Calculated properties

| Crystal | Case | Theory | Remark | Result |
|---|---|---|---|---|
| gaseous GaBr3(OMe2) | name: tribromo(dimethyl ether)gallium | G0W0@ωB97X-D3(BJ)//ωB97X-D3(BJ) | not checked against measurements | ionization energy of occupied level 2, counted from the highest, degenerate levels grouped 10.5 eV; ionization energy of occupied level 3, counted from the highest, degenerate levels grouped 10.7 eV; ionization energy of occupied level 4, counted from the highest, degenerate levels grouped 11.0 eV; ionization energy of occupied level 5, counted from the highest, degenerate levels grouped 11.9 eV; ionization energy of occupied level 6, counted from the highest, degenerate levels grouped 12.0 eV; ionization energy of occupied level 7, counted from the highest, degenerate levels grouped 12.6 eV |
| gaseous [AlBr3]2 | name: aluminium tribromide dimer | G0W0@ωB97X-D3(BJ)//ωB97X-D3(BJ) | not checked against measurements | ionization energy of occupied level 2, counted from the highest, degenerate levels grouped 11.2 eV; ionization energy of occupied level 3, counted from the highest, degenerate levels grouped 11.5 eV; ionization energy of occupied level 4, counted from the highest, degenerate levels grouped 11.9 eV; ionization energy of occupied level 5, counted from the highest, degenerate levels grouped 12.5 eV; ionization energy of occupied level 6, counted from the highest, degenerate levels grouped 12.8 eV; ionization energy of occupied level 7, counted from the highest, degenerate levels grouped 13.6 eV |
| gaseous TeEtCl | name: chloro(ethyl)tellurium | G0W0@ωB97X-D3(BJ)//ωB97X-D3(BJ) | not checked against measurements | ionization energy of occupied level 2, counted from the highest, degenerate levels grouped 10.5 eV; ionization energy of occupied level 3, counted from the highest, degenerate levels grouped 12.0 eV; ionization energy of occupied level 4, counted from the highest, degenerate levels grouped 12.7 eV; ionization energy of occupied level 5, counted from the highest, degenerate levels grouped 13.4 eV; ionization energy of occupied level 6, counted from the highest, degenerate levels grouped 13.8 eV; ionization energy of occupied level 7, counted from the highest, degenerate levels grouped 15.0 eV |
| gaseous Al(OiPr)3 | name: triisopropoxoaluminium | G0W0@ωB97X-D3(BJ)//ωB97X-D3(BJ) | not checked against measurements | ionization energy of occupied level 2, counted from the highest, degenerate levels grouped 10.7 eV; ionization energy of occupied level 3, counted from the highest, degenerate levels grouped 10.8 eV; ionization energy of occupied level 4, counted from the highest, degenerate levels grouped 12.8 eV; ionization energy of occupied level 5, counted from the highest, degenerate levels grouped 13.0 eV; ionization energy of occupied level 6, counted from the highest, degenerate levels grouped 13.6 eV; ionization energy of occupied level 7, counted from the highest, degenerate levels grouped 13.8 eV |
| gaseous AlMe2(NiPr2) | name: (diisopropylamido)dimethylaluminium | G0W0@ωB97X-D3(BJ)//ωB97X-D3(BJ) | not checked against measurements | ionization energy of occupied level 2, counted from the highest, degenerate levels grouped 10.0 eV; ionization energy of occupied level 3, counted from the highest, degenerate levels grouped 10.5 eV; ionization energy of occupied level 4, counted from the highest, degenerate levels grouped 11.6 eV; ionization energy of occupied level 5, counted from the highest, degenerate levels grouped 12.0 eV; ionization energy of occupied level 6, counted from the highest, degenerate levels grouped 12.0 eV; ionization energy of occupied level 7, counted from the highest, degenerate levels grouped 12.6 eV |
| gaseous AlMe2(NSi2H6) | name: (disilylamido)dimethylaluminium | G0W0@ωB97X-D3(BJ)//ωB97X-D3(BJ) | not checked against measurements | ionization energy of occupied level 2, counted from the highest, degenerate levels grouped 10.4 eV; ionization energy of occupied level 3, counted from the highest, degenerate levels grouped 11.3 eV; ionization energy of occupied level 4, counted from the highest, degenerate levels grouped 11.9 eV; ionization energy of occupied level 5, counted from the highest, degenerate levels grouped 12.4 eV; ionization energy of occupied level 6, counted from the highest, degenerate levels grouped 12.6 eV; ionization energy of occupied level 7, counted from the highest, degenerate levels grouped 13.2 eV |
| gaseous TeCl(NEtMe) | name: chloro(ethylmethylamido)tellurium | G0W0@ωB97X-D3(BJ)//ωB97X-D3(BJ) | not checked against measurements | ionization energy of occupied level 2, counted from the highest, degenerate levels grouped 9.2 eV; ionization energy of occupied level 3, counted from the highest, degenerate levels grouped 11.0 eV; ionization energy of occupied level 4, counted from the highest, degenerate levels grouped 11.6 eV; ionization energy of occupied level 5, counted from the highest, degenerate levels grouped 12.1 eV; ionization energy of occupied level 6, counted from the highest, degenerate levels grouped 12.7 eV; ionization energy of occupied level 7, counted from the highest, degenerate levels grouped 13.1 eV |
| gaseous InClBr2 | name: dibromochloroindium | G0W0@ωB97X-D3(BJ)//ωB97X-D3(BJ) | not checked against measurements | ionization energy of occupied level 2, counted from the highest, degenerate levels grouped 11.5 eV; ionization energy of occupied level 3, counted from the highest, degenerate levels grouped 11.7 eV; ionization energy of occupied level 4, counted from the highest, degenerate levels grouped 12.3 eV; ionization energy of occupied level 5, counted from the highest, degenerate levels grouped 12.7 eV; ionization energy of occupied level 6, counted from the highest, degenerate levels grouped 12.8 eV; ionization energy of occupied level 7, counted from the highest, degenerate levels grouped 15.1 eV |
| gaseous SnBrI | name: bromoiodotin | G0W0@ωB97X-D3(BJ)//ωB97X-D3(BJ) | not checked against measurements | ionization energy of occupied level 2, counted from the highest, degenerate levels grouped 9.7 eV; ionization energy of occupied level 3, counted from the highest, degenerate levels grouped 10.0 eV; ionization energy of occupied level 4, counted from the highest, degenerate levels grouped 11.0 eV; ionization energy of occupied level 5, counted from the highest, degenerate levels grouped 11.7 eV; ionization energy of occupied level 6, counted from the highest, degenerate levels grouped 15.3 eV; ionization energy of occupied level 7, counted from the highest, degenerate levels grouped 21.0 eV |
| gaseous GaMe2(iBu) | name: isobutyldimethylgallium | G0W0@ωB97X-D3(BJ)//ωB97X-D3(BJ) | not checked against measurements | ionization energy of occupied level 2, counted from the highest, degenerate levels grouped 9.7 eV; ionization energy of occupied level 3, counted from the highest, degenerate levels grouped 11.7 eV; ionization energy of occupied level 4, counted from the highest, degenerate levels grouped 11.7 eV; ionization energy of occupied level 5, counted from the highest, degenerate levels grouped 12.3 eV; ionization energy of occupied level 6, counted from the highest, degenerate levels grouped 13.1 eV; ionization energy of occupied level 7, counted from the highest, degenerate levels grouped 13.6 eV |
| gaseous SbH2I | name: dihydridoiodoantimony | G0W0@ωB97X-D3(BJ)//ωB97X-D3(BJ) | not checked against measurements | ionization energy of occupied level 2, counted from the highest, degenerate levels grouped 9.8 eV; ionization energy of occupied level 3, counted from the highest, degenerate levels grouped 10.6 eV; ionization energy of occupied level 4, counted from the highest, degenerate levels grouped 11.9 eV; ionization energy of occupied level 5, counted from the highest, degenerate levels grouped 12.8 eV; ionization energy of occupied level 6, counted from the highest, degenerate levels grouped 18.3 eV; ionization energy of occupied level 7, counted from the highest, degenerate levels grouped 21.4 eV |
| gaseous GaCl(OH2) | name: aquachlorogallium | G0W0@ωB97X-D3(BJ)//ωB97X-D3(BJ) | not checked against measurements | ionization energy of occupied level 2, counted from the highest, degenerate levels grouped 11.0 eV; ionization energy of occupied level 3, counted from the highest, degenerate levels grouped 12.9 eV; ionization energy of occupied level 4, counted from the highest, degenerate levels grouped 14.0 eV; ionization energy of occupied level 5, counted from the highest, degenerate levels grouped 15.8 eV; ionization energy of occupied level 6, counted from the highest, degenerate levels grouped 19.7 eV; ionization energy of occupied level 7, counted from the highest, degenerate levels grouped 23.8 eV |
| gaseous TeOF2 | name: difluorooxotellurium | G0W0@ωB97X-D3(BJ)//ωB97X-D3(BJ) | not checked against measurements | ionization energy of occupied level 2, counted from the highest, degenerate levels grouped 12.1 eV; ionization energy of occupied level 3, counted from the highest, degenerate levels grouped 12.9 eV; ionization energy of occupied level 4, counted from the highest, degenerate levels grouped 15.3 eV; ionization energy of occupied level 5, counted from the highest, degenerate levels grouped 15.4 eV; ionization energy of occupied level 6, counted from the highest, degenerate levels grouped 15.8 eV; ionization energy of occupied level 7, counted from the highest, degenerate levels grouped 16.4 eV |
| gaseous SbH2(OMe) | name: dihydrido(methoxo)antimony | G0W0@ωB97X-D3(BJ)//ωB97X-D3(BJ) | not checked against measurements | ionization energy of occupied level 2, counted from the highest, degenerate levels grouped 10.4 eV; ionization energy of occupied level 3, counted from the highest, degenerate levels grouped 11.2 eV; ionization energy of occupied level 4, counted from the highest, degenerate levels grouped 12.4 eV; ionization energy of occupied level 5, counted from the highest, degenerate levels grouped 15.0 eV; ionization energy of occupied level 6, counted from the highest, degenerate levels grouped 15.4 eV; ionization energy of occupied level 7, counted from the highest, degenerate levels grouped 18.6 eV |
| gaseous SnF2Cl2 | name: dichlorodifluorotin | G0W0@ωB97X-D3(BJ)//ωB97X-D3(BJ) | not checked against measurements | ionization energy of occupied level 2, counted from the highest, degenerate levels grouped 13.3 eV; ionization energy of occupied level 3, counted from the highest, degenerate levels grouped 14.2 eV; ionization energy of occupied level 4, counted from the highest, degenerate levels grouped 15.0 eV; ionization energy of occupied level 5, counted from the highest, degenerate levels grouped 15.2 eV; ionization energy of occupied level 6, counted from the highest, degenerate levels grouped 16.0 eV; ionization energy of occupied level 7, counted from the highest, degenerate levels grouped 16.3 eV |
| gaseous MgMe(OH) | name: hydroxo(methyl)magnesium | G0W0@ωB97X-D3(BJ)//ωB97X-D3(BJ) | not checked against measurements | ionization energy of occupied level 2, counted from the highest, degenerate levels grouped 10.8 eV; ionization energy of occupied level 3, counted from the highest, degenerate levels grouped 13.4 eV; ionization energy of occupied level 4, counted from the highest, degenerate levels grouped 16.0 eV; ionization energy of occupied level 5, counted from the highest, degenerate levels grouped 21.3 eV; ionization energy of occupied level 6, counted from the highest, degenerate levels grouped 29.2 eV |
| gaseous GaH(NH2)2 | name: diamidohydridogallium | G0W0@ωB97X-D3(BJ)//ωB97X-D3(BJ) | not checked against measurements | ionization energy of occupied level 2, counted from the highest, degenerate levels grouped 10.2 eV; ionization energy of occupied level 3, counted from the highest, degenerate levels grouped 11.7 eV; ionization energy of occupied level 4, counted from the highest, degenerate levels grouped 12.9 eV; ionization energy of occupied level 5, counted from the highest, degenerate levels grouped 16.0 eV; ionization energy of occupied level 6, counted from the highest, degenerate levels grouped 16.4 eV; ionization energy of occupied level 7, counted from the highest, degenerate levels grouped 25.0 eV |
| gaseous AlMe2(OAc) | name: (acetato)dimethylaluminium | G0W0@ωB97X-D3(BJ)//ωB97X-D3(BJ) | not checked against measurements | ionization energy of occupied level 2, counted from the highest, degenerate levels grouped 11.3 eV; ionization energy of occupied level 3, counted from the highest, degenerate levels grouped 12.1 eV; ionization energy of occupied level 4, counted from the highest, degenerate levels grouped 13.5 eV; ionization energy of occupied level 5, counted from the highest, degenerate levels grouped 13.7 eV; ionization energy of occupied level 6, counted from the highest, degenerate levels grouped 13.8 eV; ionization energy of occupied level 7, counted from the highest, degenerate levels grouped 14.6 eV |